{"compound": "Si₃As₂P", "system": "freestanding sheet", "method": "WC", "remark": "doubtful: it includes the strain energy of another functional's geometry", "mixing energy relative to isostructural SiP and SiAs sheets [meV/atom]": 6.191}
{"compound": "Si₆As₅P", "system": "freestanding sheet", "method": "r2SCAN+D3(BJ)", "remark": "doubtful: it includes the strain energy of another functional's geometry", "mixing energy relative to isostructural SiP and SiAs sheets [meV/atom]": 3.459}